{"compound": "tetragonal La3O4At", "space_group": "P4/mmm, #123", "method": "r2SCAN", "atomic volume [Å³/atom]": 22}
{"compound": "trigonal Cd4Zn2STe5", "space_group": "P3m1, #156", "method": "TASK", "harmonic mean of the directional hole effective masses [m_e]": 0.335}
{"compound": "Au2GaBS4", "space_group": "I-4", "method": "mTASK", "electron band mass [m_e]": 0.18}
{"compound": "hexagonal ZrPd2Ga", "space_group": "P63/mmc, #194", "method": "r2SCAN", "atomic volume [Å³/atom]": 17}
{"compound": "monoclinic Ba4PtP", "space_group": "P2/m, #10", "system": "biaxial ε∥ = +1%, (010) plane", "method": "PBEsol", "DOS within ~0.2 eV of EF [states/eV per atom]": 0.680, "total energy per atom referenced to zero strain [meV atom⁻¹]": 0.820, "average in-plane stress (tensile positive) [GPa]": 0.280}
{"compound": "Ti2Pt", "space_group": "I4/mmm", "method": "PET-OMat-S (machine-learned potential)", "bulk modulus K [GPa]": 152}
{"compound": "monoclinic Pb9Te2Se", "space_group": "C2/m, #12", "method": "HSE06", "atomic volume [Å³/atom]": 32}
{"compound": "monoclinic K2YBiS4", "space_group": "P2/m, #10", "system": "under uniaxial strain of +2.25% in the [100] direction, other dimensions fixed", "method": "AM05", "calculated band gap [eV]": 2.2}
{"compound": "orthorhombic Zr2Co2Ag", "space_group": "Immm, #71", "method": "r2SCAN", "ρ [g cm⁻³]": 8.189, "average nearest-neighbor distance [Å]": 2.450, "lattice parameter a [Å]": 4.260, "unit-cell edge length b [Å]": 5.278, "lattice constant c [Å]": 7.362, "mean Ag-site bond distance (CN = 4) [Å]": 2.634}
{"compound": "MgCdHg2Se4", "space_group": "P3m1", "method": "HSE06", "calculated Eg (direct) [eV]": 0.751}
{"compound": "trigonal K3Ta2BiO9", "space_group": "P-3m1, #164", "method": "r2SCAN", "calculated Eg (direct) [eV]": 2.253}
{"compound": "cubic LaAlF6", "space_group": "Fm-3m, #225", "method": "SevenNet-l3i5 (machine-learned potential)", "isotropic shear modulus μ (Hill approximation) [GPa]": 27.94, "VRH Young's modulus [GPa]": 75.11, "elastic modulus C11 [GPa]": 192.2, "elastic modulus C12 [GPa]": 24.53, "elastic modulus C44 [GPa]": 10.45, "Hill-averaged Poisson ratio": 0.344}
{"compound": "WV2", "space_group": "Fd-3m", "system": "on the lattice of TaV2", "method": "mBEEF", "DOS within ~0.2 eV of EF [states/eV per atom]": 0.539}
{"compound": "NiAsS4", "space_group": "C2/m", "method": "HSE06", "calculated band gap [eV]": 0.0}
{"compound": "Pt2Cu3", "space_group": "R-3m", "method": "HSE06", "remark": "without LO-TO splitting", "top zone-centre optical mode [cm-1]": 231}
{"compound": "orthorhombic ZrTiNbN3", "space_group": "Imm2, #44", "method": "r2SCAN", "atomic volume [Å³/atom]": 11}
{"compound": "Cs4Mg2SnSi", "space_group": "Amm2", "method": "PBEsol", "atomic volume [Å³/atom]": 43}
{"compound": "orthorhombic La2PtAgZn4", "space_group": "Amm2, #38", "method": "MS0", "remark": "doubtful: it includes the strain energy of another functional's geometry", "formation enthalpy [eV per atom]": -0.5}
{"compound": "cubic MgZn3O4", "space_group": "P-43m, #215", "method": "r2SCAN", "lattice parameter a [Å]": 4.559, "ρ [g cm⁻³]": 4.986, "average nearest-neighbor distance [Å]": 1.967, "min. O–1NN distance [Å]": 1.960, "distance from O to its farthest first-shell neighbor [Å]": 1.979}
{"compound": "trigonal Al3PSb2", "space_group": "P3m1, #156", "method": "r2SCAN0", "calculated Eg (direct) [eV]": 1.910}
{"compound": "tetragonal Ti6Zn2AlIn3", "space_group": "I4mm, #107", "method": "SevenNet-l3i5 (machine-learned potential)", "atomic volume [Å³/atom]": 17}
{"compound": "SrPtZn2Si", "space_group": "I4mm", "method": "HISS", "calculated band gap [eV]": 0.0}
{"compound": "trigonal Al2BPAs2", "space_group": "P3m1, #156", "method": "r2SCAN", "calculated band gap [eV]": 0.6}
{"compound": "monoclinic AlB3N4", "space_group": "Pm, #6", "system": "-1% [001] uniaxial strain", "method": "rev-vdW-DF2", "atomic volume [Å³/atom]": 8}
{"compound": "monoclinic Na2TlGaSe6", "space_group": "Cm, #8", "method": "PBEsol", "isotropic shear modulus μ (Hill approximation) [GPa]": 10.19, "VRH Young's modulus [GPa]": 26.10, "Hill-averaged Poisson ratio": 0.281, "longitudinal sound velocity vl (polycrystalline) [km s⁻¹]": 2.531, "polycrystalline transverse sound velocity [km s⁻¹]": 1.398, "Debye temperature ΘD from the average sound velocity [K]": 158.0}
{"compound": "tetragonal In4NAs2Sb", "space_group": "I-4, #82", "method": "r2SCAN", "formation enthalpy [eV per atom]": -0.2}
{"compound": "Cd2InGa3O8", "space_group": "R-3m", "method": "r2SCAN", "remark": "without LO-TO splitting", "top zone-centre optical mode [cm-1]": 682}
{"compound": "rhombohedral V2AuC", "space_group": "R-3m, #166", "method": "PET-OMat-S (machine-learned potential)", "remark": "without LO-TO splitting", "top zone-centre optical mode [cm-1]": 704}
{"compound": "orthorhombic Au3Si", "space_group": "Pmm2, #25", "method": "HSE06", "DOS within ~0.2 eV of EF [states/eV per atom]": 0.247, "average band velocity magnitude at EF [10⁵ m/s]": 11.21}
{"compound": "orthorhombic B2NP", "space_group": "Pmc21, #26", "system": "biaxial ε∥ = -3.6%, (100) plane", "method": "GAM", "atomic volume [Å³/atom]": 8}
{"compound": "orthorhombic PbSn3Te2Se2", "space_group": "Cmmm, #65", "method": "revTPSS", "formation enthalpy [eV per atom]": -0.4}
{"compound": "monoclinic BeZn3SeTe3", "space_group": "Cm, #8", "method": "r2SCAN+SOC", "electron band mass [m_e]": 0.19}